DFT results

1. Sn2Co2CuAg3 (R-3m, #166), neutral Co vacancy (V(Co)), 32-atom cell: r2SCAN density of electronic states g(E) within roughly 0.4 eV on either side of the Fermi level 0.439 states/eV per atom, spin polarization P close to the Fermi level -31.78 %, largest single-site spin moment (m_max) 1.584 μB
2. Al3Cu2Ni(110) (P4/mmm, #123), 10.4 Å film: HSE06 (remark: doubtful: it includes the strain energy of another functional's geometry) surface formation energy 1.19 J/m2